[RPBE] a single Ru adatom on Co(0001) with a quarter monolayer of S (remark: the same calculation in r2SCAN+rVV10 missed its lab check on metal adatoms; the added element's arrangement is assumed): adsorption energy from the free atom (negative if bound) = -4.716 eV
[r²SCAN+rVV10] single adsorbed Mo atom on Mo(110) surface-alloyed with W to 25% of the top layer (remark: this method missed its lab check on metal adatoms; the added element's arrangement is assumed): adsorption energy from the free atom (negative if bound) = -4.934 eV